Computed values

freestanding (101)-oriented tetragonal ZrO₂ (P42/nmc) thin film with a thickness of 6 cation layers, indexed with a = 3.6 Å, b = 3.6 Å, c = 5.2 Å, no adsorbates, Sc-doped in the first cation layer, 2 Sc on Zr sites and 1 O vacancy per 45 Å² cell
functional: one-shot HSE06 on r²SCAN+rVV10 orbitals and geometries
remark: not checked against measurements
Sc substitution energy, bixbyite-structure Sc₂O₃ consumed and monoclinic ZrO₂ produced: -0.058 eV per Sc